When MgS (No. 160) is calculated with r²SCAN, the powder d is 0.70 pm/V, the largest d with pump and harmonic polarised alike is 1.00 pm/V and the Miller ratio is 0.033 pm/V.
We ran r²SCAN on BaPtH4 (Immm) (at 300 K) and found that its median free path (heat carriers) is 21 nm, its median speed (heat carriers) is 1.5 km/s and its median lifetime (heat carriers) is 13 ps.
When AgMn3O8 (C2/m) is calculated with r2SCAN+U, the mean phonon frequency (Ag) is 123 cm-1, the mean phonon frequency (Mn) is 340 cm-1 and the mean phonon frequency (O) is 407 cm-1.
We ran r²SCAN on Ir₃Cr (No. 221) (at a temperature of 300 K) (remark: metallic, and in good metals electrons carry most of the heat; the lattice part leaves out scattering by electrons, so may be too high) and found that its electronic thermal conductivity by Wiedemann Franz at 300 K (PBEsol) is 87 W/(m K), its lattice thermal conductivity is 13 W/(m K), its isotopically pure lattice thermal conductivity is 13 W/(m K), its lattice thermal conductivity in 100 nm grains is 9.4 W/(m K), its lattice thermal diffusivity is 4.6 mm²/s, its isochoric heat capacity is 2.85 MJ/(m³ K) and its heat capacity weighted anharmonic linewidth percent of frequency is 0.68.